Simulation summary

crystal	symmetry	case	theory	remark	overall ΔE per removed atom [eV]
solid GaF₃	R-3c	etch reaction GaF3(s) + Htfac(g) → GaF2(tfac)(g) + HF(g) (tfac = trifluoroacetylacetonate)	RPBE//r2SCAN+rVV10	only r2SCAN+rVV10 has a lab check's verdict	0.57